Compound	Space group	Method	MAE density [MJ/m³]	Magnetocrystalline anisotropy energy [meV per magnetic atom]
CrRh4Ir	Cmmm	r2SCAN + SOC	1.57	0.80